Simulation summary

Hg2SnSiAs4 (I-4)
functional: Boltzmann equation in r²SCAN
Wigner coherence term as a fraction of the total lattice thermal conductivity at 300 K (r2SCAN, Boltzmann transport): 8.07 %
mean fractional phonon linewidth at T = 300 K from r²SCAN Boltzmann transport calculations: 2.89 %

chalcopyrite BeP₂Sn
functional: Boltzmann equation in r²SCAN
Wigner coherence term as a fraction of the total lattice thermal conductivity at 300 K (r2SCAN, Boltzmann transport): 0.39 %
lattice thermal conductivity anisotropy κ_max/κ_min at 300 K (r2SCAN): 1.12
lowest directional κL at 300 K (r2SCAN): 33.05 W/m-K
mode-averaged phonon linewidth normalized by frequency at 300 K with the r2SCAN meta-GGA: 0.3 %
isotropic average of the lattice thermal conductivity tensor at 300 K (Boltzmann transport, r2SCAN meta-GGA): 35.66 W/m-K

Ag₂S₄SiZn (Pc)
functional: Boltzmann equation in r²SCAN
Wigner coherence term as a fraction of the total lattice thermal conductivity at 300 K (r2SCAN, Boltzmann transport): 20.97 %
ratio of maximum to minimum directional lattice thermal conductivity at 300 K from the Boltzmann transport equation with the r2SCAN functional: 1.10
300 K lattice thermal conductivity (LTC) in the lowest-κ direction from r2SCAN Boltzmann transport calculations: 0.59 W/m-K
mean fractional phonon linewidth at T = 300 K from r²SCAN Boltzmann transport calculations: 4.20 %
isotropic average of the lattice thermal conductivity tensor at 300 K (Boltzmann transport, r2SCAN meta-GGA): 0.61 W/m-K

trirutile-type Al₂O₆Te
functional: Boltzmann equation in r²SCAN
Wigner coherence term as a fraction of the total lattice thermal conductivity at 300 K (r2SCAN, Boltzmann transport): 1.24 %
ratio of maximum to minimum directional lattice thermal conductivity at 300 K from the Boltzmann transport equation with the r2SCAN functional: 1.15
lowest directional κL at 300 K (r2SCAN): 31.0 W/m-K
mean fractional phonon linewidth at T = 300 K from r²SCAN Boltzmann transport calculations: 0.61 %
isotropic average of the lattice thermal conductivity tensor at 300 K (Boltzmann transport, r2SCAN meta-GGA): 32.55 W/m-K

baryte (barium sulfate)
functional: Boltzmann equation in r²SCAN
Wigner coherence term as a fraction of the total lattice thermal conductivity at 300 K (r2SCAN, Boltzmann transport): 38.29 %
ratio of maximum to minimum directional lattice thermal conductivity at 300 K from the Boltzmann transport equation with the r2SCAN functional: 1.18
300 K lattice thermal conductivity (LTC) in the lowest-κ direction from r2SCAN Boltzmann transport calculations: 0.79 W/m-K
mean fractional phonon linewidth at T = 300 K from r²SCAN Boltzmann transport calculations: 7.57 %
average κL (r2SCAN, 300 K): 0.80 W/m-K
expt.: thermal conductivity = 1.33 W/(m K) (barite, polycrystal, 298 K)

LuTa3O9 (P21/m)
functional: Boltzmann equation in r²SCAN
Wigner coherence term as a fraction of the total lattice thermal conductivity at 300 K (r2SCAN, Boltzmann transport): 10.39 %
ratio of maximum to minimum directional lattice thermal conductivity at 300 K from the Boltzmann transport equation with the r2SCAN functional: 1.67
lowest directional κL at 300 K (r2SCAN): 4.64 W/m-K
mean fractional phonon linewidth at T = 300 K from r²SCAN Boltzmann transport calculations: 2.22 %
isotropic average of the lattice thermal conductivity tensor at 300 K (Boltzmann transport, r2SCAN meta-GGA): 5.74 W/m-K

La₂ZnO₄ (lanthanum zinc oxide) (Pnma)
functional: Boltzmann equation in r²SCAN
Wigner coherence term as a fraction of the total lattice thermal conductivity at 300 K (r2SCAN, Boltzmann transport): 10.12 %
ratio of maximum to minimum directional lattice thermal conductivity at 300 K from the Boltzmann transport equation with the r2SCAN functional: 1.66
300 K lattice thermal conductivity (LTC) in the lowest-κ direction from r2SCAN Boltzmann transport calculations: 2.72 W/m-K
mean fractional phonon linewidth at T = 300 K from r²SCAN Boltzmann transport calculations: 3.38 %
average κL (r2SCAN, 300 K): 3.69 W/m-K

As₂BiO₈Y (I4̄m2)
functional: Boltzmann equation in r²SCAN
Wigner coherence term as a fraction of the total lattice thermal conductivity at 300 K (r2SCAN, Boltzmann transport): 6.50 %
ratio of maximum to minimum directional lattice thermal conductivity at 300 K from the Boltzmann transport equation with the r2SCAN functional: 1.49
300 K lattice thermal conductivity (LTC) in the lowest-κ direction from r2SCAN Boltzmann transport calculations: 4.54 W/m-K
mode-averaged phonon linewidth normalized by frequency at 300 K with the r2SCAN meta-GGA: 2.0 %
isotropic average of the lattice thermal conductivity tensor at 300 K (Boltzmann transport, r2SCAN meta-GGA): 5.27 W/m-K

Al₂CTe (I4̄2d)
functional: Boltzmann equation in r²SCAN
Wigner coherence term as a fraction of the total lattice thermal conductivity at 300 K (r2SCAN, Boltzmann transport): 0.81 %
ratio of maximum to minimum directional lattice thermal conductivity at 300 K from the Boltzmann transport equation with the r2SCAN functional: 1.16
300 K lattice thermal conductivity (LTC) in the lowest-κ direction from r2SCAN Boltzmann transport calculations: 19.50 W/m-K
mean fractional phonon linewidth at T = 300 K from r²SCAN Boltzmann transport calculations: 0.49 %
isotropic average of the lattice thermal conductivity tensor at 300 K (Boltzmann transport, r2SCAN meta-GGA): 20.55 W/m-K
average lattice thermal conductivity at 300 K for a grain size of 20 nm (r2SCAN): 4.23 W/m-K

α-alumina
functional: Boltzmann equation in r²SCAN
Wigner coherence term as a fraction of the total lattice thermal conductivity at 300 K (r2SCAN, Boltzmann transport): 1.71 %
ratio of maximum to minimum directional lattice thermal conductivity at 300 K from the Boltzmann transport equation with the r2SCAN functional: 1.10
300 K lattice thermal conductivity (LTC) in the lowest-κ direction from r2SCAN Boltzmann transport calculations: 34.70 W/m-K
mean fractional phonon linewidth at T = 300 K from r²SCAN Boltzmann transport calculations: 0.73 %
isotropic average of the lattice thermal conductivity tensor at 300 K (Boltzmann transport, r2SCAN meta-GGA): 35.88 W/m-K
average lattice thermal conductivity at 300 K for a grain size of 20 nm (r2SCAN): 12.71 W/m-K
expt.: thermal conductivity = 30 W/(m K) (α, 298 K)

AsBrCa₂ (R3̄m)
functional: Boltzmann equation in r²SCAN+rVV10
Wigner coherence term as a fraction of the total lattice thermal conductivity at 300 K (r2SCAN, Boltzmann transport): 4.87 %
κL,max/κL,min (r2SCAN+vdW, 300 K): 1.47
κ_lat along the lowest-conductivity axis (T = 300 K, r2SCAN+rVV10): 1.58 W/m-K
mode-averaged phonon linewidth normalized by frequency at 300 K in r2SCAN with van der Waals corrections: 2.8 %
isotropic average of the lattice thermal conductivity tensor at 300 K (Boltzmann transport, r2SCAN meta-GGA): 2.07 W/m-K

AgCuIn2Te2Se2 (C2)
functional: Boltzmann equation in r²SCAN+rVV10
Wigner coherence term as a fraction of the total lattice thermal conductivity at 300 K (r2SCAN, Boltzmann transport): 5.00 %
ratio of maximum to minimum directional lattice thermal conductivity at 300 K from the Boltzmann transport equation with the r2SCAN functional: 1.28
300 K lattice thermal conductivity (LTC) in the lowest-κ direction from r2SCAN Boltzmann transport calculations: 1.82 W/m-K
mean fractional phonon linewidth at T = 300 K from r²SCAN Boltzmann transport calculations: 3.50 %
average lattice thermal conductivity at 300 K (r2SCAN+rVV10): 2.08 W/m-K

Al₄Sb₂SnTe (I4̄2m)
functional: Boltzmann equation in r²SCAN+rVV10
Wigner coherence term as a fraction of the total lattice thermal conductivity at 300 K (r2SCAN, Boltzmann transport): 0.46 %
ratio of maximum to minimum directional lattice thermal conductivity at 300 K from the Boltzmann transport equation with the r2SCAN functional: 1.16
300 K lattice thermal conductivity (LTC) in the lowest-κ direction from r2SCAN Boltzmann transport calculations: 24.33 W/m-K
mean fractional phonon linewidth at T = 300 K from r²SCAN Boltzmann transport calculations: 0.44 %
average lattice thermal conductivity at 300 K (r2SCAN+rVV10): 26.9 W/m-K

BaSn₃O₄ (barium tin oxide) (P6̄2c)
functional: Boltzmann equation in r²SCAN
Wigner coherence term as a fraction of the total lattice thermal conductivity at 300 K (r2SCAN, Boltzmann transport): 5.15 %
ratio of maximum to minimum directional lattice thermal conductivity at 300 K from the Boltzmann transport equation with the r2SCAN functional: 3.76
300 K lattice thermal conductivity (LTC) in the lowest-κ direction from r2SCAN Boltzmann transport calculations: 1.84 W/m-K
mean fractional phonon linewidth at T = 300 K from r²SCAN Boltzmann transport calculations: 2.64 %
average κL (r2SCAN, 300 K): 3.54 W/m-K

CaCd₂As₂ (calcium cadmium arsenide) (P3̄m1)
functional: Boltzmann equation in r²SCAN
Wigner coherence term as a fraction of the total lattice thermal conductivity at 300 K (r2SCAN, Boltzmann transport): 5.70 %
ratio of maximum to minimum directional lattice thermal conductivity at 300 K from the Boltzmann transport equation with the r2SCAN functional: 1.21
300 K lattice thermal conductivity (LTC) in the lowest-κ direction from r2SCAN Boltzmann transport calculations: 2.09 W/m-K
mean fractional phonon linewidth at T = 300 K from r²SCAN Boltzmann transport calculations: 3.79 %
average κL (r2SCAN, 300 K): 2.4 W/m-K

GeMg₂N₄Sn (Pmn2₁)
functional: Boltzmann equation in r²SCAN
Wigner coherence term as a fraction of the total lattice thermal conductivity at 300 K (r2SCAN, Boltzmann transport): 0.00 %
lattice thermal conductivity anisotropy κ_max/κ_min at 300 K (r2SCAN): 1.4
lowest directional κL at 300 K (r2SCAN): 42.19 W/m-K
mode-averaged phonon linewidth normalized by frequency at 300 K with the r2SCAN meta-GGA: 0.4 %
isotropic average of the lattice thermal conductivity tensor at 300 K (Boltzmann transport, r2SCAN meta-GGA): 51.97 W/m-K

Cu₂GeSe₄Sr (Ama2)
functional: Boltzmann equation in r²SCAN
Wigner coherence term as a fraction of the total lattice thermal conductivity at 300 K (r2SCAN, Boltzmann transport): 15.03 %
ratio of maximum to minimum directional lattice thermal conductivity at 300 K from the Boltzmann transport equation with the r2SCAN functional: 1.48
300 K lattice thermal conductivity (LTC) in the lowest-κ direction from r2SCAN Boltzmann transport calculations: 1.00 W/m-K
mean fractional phonon linewidth at T = 300 K from r²SCAN Boltzmann transport calculations: 4.41 %
isotropic average of the lattice thermal conductivity tensor at 300 K (Boltzmann transport, r2SCAN meta-GGA): 1.31 W/m-K

AgCdGaTe₃ (silver cadmium gallium telluride) (Cm)
functional: Boltzmann equation in r²SCAN+rVV10
Wigner coherence term as a fraction of the total lattice thermal conductivity at 300 K (r2SCAN, Boltzmann transport): 4.38 %
κL,max/κL,min (r2SCAN+vdW, 300 K): 1.32
κ_lat along the lowest-conductivity axis (T = 300 K, r2SCAN+rVV10): 1.42 W/m-K
mode-averaged phonon linewidth normalized by frequency at 300 K in r2SCAN with van der Waals corrections: 3.4 %
isotropic average of the lattice thermal conductivity tensor at 300 K (Boltzmann transport, r2SCAN meta-GGA): 1.60 W/m-K

AgCuInGaTe4 (I-4)
functional: Boltzmann equation in r²SCAN
Wigner coherence term as a fraction of the total lattice thermal conductivity at 300 K (r2SCAN, Boltzmann transport): 2.33 %
ratio of maximum to minimum directional lattice thermal conductivity at 300 K from the Boltzmann transport equation with the r2SCAN functional: 1.08
300 K lattice thermal conductivity (LTC) in the lowest-κ direction from r2SCAN Boltzmann transport calculations: 3.43 W/m-K
mean fractional phonon linewidth at T = 300 K from r²SCAN Boltzmann transport calculations: 2.08 %
average κL (r2SCAN, 300 K): 3.6 W/m-K

ordered Sr₀.₂₅Ca₀.₇₅O (Pm3̄m)
functional: Boltzmann equation in r²SCAN
Wigner coherence term as a fraction of the total lattice thermal conductivity at 300 K (r2SCAN, Boltzmann transport): 3.28 %
ratio of maximum to minimum directional lattice thermal conductivity at 300 K from the Boltzmann transport equation with the r2SCAN functional: 1.00
300 K lattice thermal conductivity (LTC) in the lowest-κ direction from r2SCAN Boltzmann transport calculations: 10.97 W/m-K
mode-averaged phonon linewidth normalized by frequency at 300 K with the r2SCAN meta-GGA: 2.9 %
isotropic average of the lattice thermal conductivity tensor at 300 K (Boltzmann transport, r2SCAN meta-GGA): 10.97 W/m-K

HgLi₂SiTe₄ (I4̄2m)
functional: Boltzmann equation in r²SCAN
Wigner coherence term as a fraction of the total lattice thermal conductivity at 300 K (r2SCAN, Boltzmann transport): 5.15 %
ratio of maximum to minimum directional lattice thermal conductivity at 300 K from the Boltzmann transport equation with the r2SCAN functional: 1.42
300 K lattice thermal conductivity (LTC) in the lowest-κ direction from r2SCAN Boltzmann transport calculations: 1.20 W/m-K
mean fractional phonon linewidth at T = 300 K from r²SCAN Boltzmann transport calculations: 2.94 %
isotropic average of the lattice thermal conductivity tensor at 300 K (Boltzmann transport, r2SCAN meta-GGA): 1.54 W/m-K

SeTeW (P3̄m1)
functional: Boltzmann equation in r²SCAN+rVV10
Wigner coherence term as a fraction of the total lattice thermal conductivity at 300 K (r2SCAN, Boltzmann transport): 0.11 %
ratio of maximum to minimum directional lattice thermal conductivity at 300 K from the Boltzmann transport equation with the r2SCAN functional: 30.62
300 K lattice thermal conductivity (LTC) in the lowest-κ direction from r2SCAN Boltzmann transport calculations: 1.05 W/m-K
mean fractional phonon linewidth at T = 300 K from r²SCAN Boltzmann transport calculations: 0.31 %
isotropic average of the lattice thermal conductivity tensor at 300 K (Boltzmann transport, r2SCAN meta-GGA): 21.76 W/m-K

CuCd₂GaS₄ (copper cadmium gallium sulfide) (Cm)
functional: Boltzmann equation in r²SCAN
Wigner coherence term as a fraction of the total lattice thermal conductivity at 300 K (r2SCAN, Boltzmann transport): 4.93 %
lattice thermal conductivity anisotropy κ_max/κ_min at 300 K (r2SCAN): 1.61
lowest directional κL at 300 K (r2SCAN): 1.89 W/m-K
mode-averaged phonon linewidth normalized by frequency at 300 K with the r2SCAN meta-GGA: 4.3 %
isotropic average of the lattice thermal conductivity tensor at 300 K (Boltzmann transport, r2SCAN meta-GGA): 2.47 W/m-K

SSeSi (P2₁/c)
functional: Boltzmann equation in r²SCAN+D4
Wigner coherence term as a fraction of the total lattice thermal conductivity at 300 K (r2SCAN, Boltzmann transport): 2.20 %
isotropic average of the lattice thermal conductivity tensor at 300 K (Boltzmann transport, r2SCAN meta-GGA): 3.23 W/m-K
mode-averaged phonon linewidth normalized by frequency at 300 K in r2SCAN with van der Waals corrections: 1.0 %
300 K lattice thermal conductivity (LTC) in the lowest-κ direction from r2SCAN Boltzmann transport calculations: 0.76 W/m-K
κL,max/κL,min (r2SCAN+vdW, 300 K): 7.9

Mg2CdSeS2 (Cmc21)
functional: Boltzmann equation in r²SCAN+rVV10
Wigner coherence term as a fraction of the total lattice thermal conductivity at 300 K (r2SCAN, Boltzmann transport): 2.21 %
ratio of maximum to minimum directional lattice thermal conductivity at 300 K from the Boltzmann transport equation with the r2SCAN functional: 1.34
300 K lattice thermal conductivity (LTC) in the lowest-κ direction from r2SCAN Boltzmann transport calculations: 5.55 W/m-K
mean fractional phonon linewidth at T = 300 K from r²SCAN Boltzmann transport calculations: 1.21 %
isotropic average of the lattice thermal conductivity tensor at 300 K (Boltzmann transport, r2SCAN meta-GGA): 6.43 W/m-K

Ge₂O₆Zr (P3̄1m)
functional: Boltzmann equation in r²SCAN+rVV10
Wigner coherence term as a fraction of the total lattice thermal conductivity at 300 K (r2SCAN, Boltzmann transport): 2.27 %
ratio of maximum to minimum directional lattice thermal conductivity at 300 K from the Boltzmann transport equation with the r2SCAN functional: 1.11
300 K lattice thermal conductivity (LTC) in the lowest-κ direction from r2SCAN Boltzmann transport calculations: 17.27 W/m-K
mean fractional phonon linewidth at T = 300 K from r²SCAN Boltzmann transport calculations: 1.14 %
isotropic average of the lattice thermal conductivity tensor at 300 K (Boltzmann transport, r2SCAN meta-GGA): 18.53 W/m-K
average lattice thermal conductivity at 300 K for a grain size of 20 nm (r2SCAN+rVV10): 6.716 W/m-K

Sn₃Se₄ (tin selenide) (R3̄m)
functional: Boltzmann equation in r²SCAN+rVV10
Wigner coherence term as a fraction of the total lattice thermal conductivity at 300 K (r2SCAN, Boltzmann transport): 6.27 %
mode-averaged phonon linewidth normalized by frequency at 300 K in r2SCAN with van der Waals corrections: 2.3 %

Li₂PtO₂ (lithium platinum oxide) (Immm)
functional: Boltzmann equation in r²SCAN
Wigner coherence term as a fraction of the total lattice thermal conductivity at 300 K (r2SCAN, Boltzmann transport): 2.07 %
ratio of maximum to minimum directional lattice thermal conductivity at 300 K from the Boltzmann transport equation with the r2SCAN functional: 3.65
300 K lattice thermal conductivity (LTC) in the lowest-κ direction from r2SCAN Boltzmann transport calculations: 7.26 W/m-K
mean fractional phonon linewidth at T = 300 K from r²SCAN Boltzmann transport calculations: 3.51 %
average κL (r2SCAN, 300 K): 14.3 W/m-K

BrNdSi (P3̄m1)
functional: Boltzmann equation in r²SCAN+rVV10
remark: relaxed again to a c axis 7% shorter than its try's
Wigner coherence term as a fraction of the total lattice thermal conductivity at 300 K (r2SCAN, Boltzmann transport): 1.19 %
mode-averaged phonon linewidth normalized by frequency at 300 K with the r2SCAN meta-GGA: 1.3 %

AgIn3P2Te2 (P-4m2)
functional: Boltzmann equation in r²SCAN+rVV10
Wigner coherence term as a fraction of the total lattice thermal conductivity at 300 K (r2SCAN, Boltzmann transport): 3.93 %
ratio of maximum to minimum directional lattice thermal conductivity at 300 K from the Boltzmann transport equation with the r2SCAN functional: 2.48
300 K lattice thermal conductivity (LTC) in the lowest-κ direction from r2SCAN Boltzmann transport calculations: 0.99 W/m-K
mean fractional phonon linewidth at T = 300 K from r²SCAN Boltzmann transport calculations: 3.48 %
isotropic average of the lattice thermal conductivity tensor at 300 K (Boltzmann transport, r2SCAN meta-GGA): 1.97 W/m-K

magnesium tin nitride (MgSnN₂) (Pna2₁)
functional: Boltzmann equation in r²SCAN
Wigner coherence term as a fraction of the total lattice thermal conductivity at 300 K (r2SCAN, Boltzmann transport): 0.21 %
ratio of maximum to minimum directional lattice thermal conductivity at 300 K from the Boltzmann transport equation with the r2SCAN functional: 1.10
300 K lattice thermal conductivity (LTC) in the lowest-κ direction from r2SCAN Boltzmann transport calculations: 43.35 W/m-K
mean fractional phonon linewidth at T = 300 K from r²SCAN Boltzmann transport calculations: 0.36 %
isotropic average of the lattice thermal conductivity tensor at 300 K (Boltzmann transport, r2SCAN meta-GGA): 44.95 W/m-K

ottemannite tin sesquisulfide
functional: Boltzmann equation in r²SCAN+rVV10
Wigner coherence term as a fraction of the total lattice thermal conductivity at 300 K (r2SCAN, Boltzmann transport): 8.00 %
ratio of maximum to minimum directional lattice thermal conductivity at 300 K from the Boltzmann transport equation with the r2SCAN functional: 5.83
300 K lattice thermal conductivity (LTC) in the lowest-κ direction from r2SCAN Boltzmann transport calculations: 0.77 W/m-K
mean fractional phonon linewidth at T = 300 K from r²SCAN Boltzmann transport calculations: 2.40 %
isotropic average of the lattice thermal conductivity tensor at 300 K (Boltzmann transport, r2SCAN meta-GGA): 2.09 W/m-K